We ran r2SCAN on Ni$_{4}$Rh [I4/m] and found that its total magnetic moment per atom is 0.78 μ_B/atom.
When AlFe$_{2}$ [I4/mmm] is calculated with N12, the total magnetic moment per atom is 1.35 μ_B/atom.
When the (010) surface of CoNi [Pnma] (7.9 Å film) is calculated with AM05, the total magnetic moment per atom is 1.22 μ_B/atom.
When the (100) surface of MnNi2Cu [I4/mmm] (5.4 Å film) is calculated with HSE06, the total magnetic moment per atom is 1.49 μ_B/atom.
When PbAgPr [P6$_{3}$mc] is calculated with HSE06 (remark: not the ground state), the total magnetic moment per atom is 0.76 μ_B/atom.
We ran HSE06 on a thin (001)-oriented layer of AuPd$_{8}$Fe$_{2}$ (roughly 12 angstroms thick, using the ordered phase's crystallographic axes, outermost palladium atoms replaced by copper) (remark: doubtful: the cells may be in different spin or electronic states, so their differences needn't come from the stated change) and found that its total magnetic moment per atom is 0.79 μ_B/atom.
We ran r2SCAN on the (100) surface of GdFe2B2 [I4/mmm] (5.4 Å film) and found that its total magnetic moment per atom is 2.01 μ_B/atom.
We ran PBEsol on the (100) facet of U$_{3}$O$_{8}$ (triuranium octoxide) [Cmmm] (10.4 Å thick) and found that its total magnetic moment per atom is 0.18 μ_B/atom.
When the (100) facet of NiCo$_{2}$Rh [I4/mmm] (3.6 Å thick) is calculated with r2SCAN, the total magnetic moment per atom is 1.52 μ_B/atom.
When Rh$_{12}$Pt$_{2}$Co [I4/m] is calculated with HSE06, the total magnetic moment per atom is 0.21 μ_B/atom.
We ran HSE06+D3(BJ) on Cr$_{2}$TaS$_{6}$ [P$\bar{3}$1m] and found that its total magnetic moment per atom is 0.58 μ_B/atom.
When the (11-20) surface of Sr2CoCuP2 [P-6m2] (7.8 Å film) is calculated with HSE06, the total magnetic moment per atom is 0.33 μ_B/atom.
When FeCd$_{4}$OTeSe$_{3}$ [P1] is calculated with r2SCAN, the total magnetic moment per atom is 0.40 μ_B/atom.
When WMo2Cr [F-43m] is calculated with PBEsol+SOC (remark: doubtful), the total magnetic moment per atom is 0.05 μ_B/atom.
We ran PBEsol on Ni$_{3}$PtFe$_{3}$Co [Cm] and found that its total magnetic moment per atom is 1.47 μ_B/atom.
We ran HSE06 on a 2D sheet of Co$_{2}$MnSe$_{6}$ [C2/m] (1 layer thick) and found that its total magnetic moment per atom is 0.30 μ_B/atom.
When the (0001) facet of CoFe$_{6}$ [R$\bar{3}$m] (11.3 Å thick) is calculated with r2SCAN, the total magnetic moment per atom is 2.59 μ_B/atom.
We ran GAM on the (100) facet of NbVO$_{4}$ [Cmm2] (13.1 Å thick) and found that its total magnetic moment per atom is 0.19 μ_B/atom.
We ran HSE06 on Ir$_{2}$GdSi$_{2}$ [I4/mmm] (remark: not the ground state) and found that its total magnetic moment per atom is 1.43 μ_B/atom.
We ran HSE06 on NiNbSi$_{2}$ [P4/nmm] and found that its total magnetic moment per atom is 0.18 μ_B/atom.
When a sheet of VSn4Se10 [C2/m] (1 layer) is calculated with HSE06+D3(BJ), the total magnetic moment per atom is 0.09 μ_B/atom.
We ran OFR2 on Ir$_{4}$Mn [I4/m] (remark: not the ground state) and found that its total magnetic moment per atom is 0.62 μ_B/atom.
We ran HSE06 on the (001) surface of Fe4Pd4Ni [I4/mmm] (5.4 Å film) and found that its total magnetic moment per atom is 1.75 μ_B/atom.
We ran LDA on the (010) facet of VMgO$_{3}$ [Cmcm] (15.2 Å thick) and found that its total magnetic moment per atom is 0.20 μ_B/atom.